Calculated properties

Formula	Space group	Theory	Result
CrW2	I4/mmm, #139	DFT (r2SCAN)	volume 14.5 Å³/atom
C14H8N2	P21/c, #14	r2SCAN+rVV10	calculated least direct gap 2.83 eV
Ti2Pd9Al	P4/mmm	DFT (r2SCAN)	interband ε2 (0.5 eV) 31; interband ε2 (0.75 eV) 21; interband ε2 (1 eV) 30; interband ε2 (1.25 eV) 39; interband ε2 (1.5 eV) 51; interband ε2 (2 eV) 44
Cu8SiS6	Pmn21, #31	DFT (r2SCAN)	bulk over shear modulus 2.79; longitudinal sound speed 4.75 km/s; transverse sound speed 2.34 km/s; mean sound speed 2.63 km/s; Debye temperature 314 K; minimum lattice thermal conductivity 0.85 W/(m K)